[hybrid DFT (HSE06)] Si-I, vacancy–selenium defect pair (V_Si–Se_Si), charge -1, spin 1/2, about Cs symmetry, nucleus: Si with 4 Si at 2.37 to 2.43 Å, 2.43 Å from the atom with the most spin, mean of 2 alike (remark: sensitive to the k-mesh; rough, as it's sensitive to the k-mesh; the isotropic part lacks core polarization): principal ²⁹Si hyperfine value (smallest in size) = -51.2 MHz, principal ²⁹Si hyperfine value (middle in size) = -53.7 MHz, principal ²⁹Si hyperfine value (largest in size) = -70.4 MHz